Formula; Case; Method; Remark; Result
the aqueous cleavage of the Si-Si bond of SiH2(SiH3)-SiH3 (a cluster model of silicon) by HF2⁻; no further explicit waters, etchant at 1 mol/L, associative path; ωB97M-V/SMD//B3LYP-D4; "this method missed its lab check; with so few waters the separated reactants lie too high, so the etchant seems too reactive"; "ΔG(separated reactants → reactant complex) at 25 °C 23.2 kJ mol⁻¹; Gibbs free energy of the first transition state (Si-F bond formation) relative to the separated reactants at 25 °C 69.1 kJ mol⁻¹; Gibbs free energy at 25 °C of adduct intermediate Int1 referenced to the infinitely separated reactants 51.4 kJ mol⁻¹; ΔG of the second intermediate vs. separated reactants (bond broken, new group bound to the center, 25 °C) 73.6 kJ mol⁻¹; G(product complex) − G(separated reactants) at 25 °C -82.6 kJ mol⁻¹"
amorphous indium gallium zinc oxide with an atomic ratio of In:Ga:Zn = 2:1:3; "O atom (bonded to 1 In, 1 Ga and 1 Zn; 2.62 Å from the defect) at an O vacancy with one H 3.6 Å away (charge -1; as H on metal; the missing O was bonded to 1 In, 2 Ga and 1 Zn; the metals nearest to the vacant site are Ga at 1.3 Å, In at 1.7 Å, Zn at 2.7 Å, Ga at 3.1 Å and Zn at 3.3 Å)"; LAK on r²SCAN geometries; "such values missed their lab check; a learned potential made the glass; metals trap two of the electrons, and in HSE06 such forms are almost never as stable as charge +1"; ¹⁷O quadrupolar coupling constant C_Q 4.36 MHz